Computed values

Within RPBE, the Al$_2$GaSb$_3$(010) surface (space group Cc) is found to have a ΔE_H (RPBE) of 0.52 eV.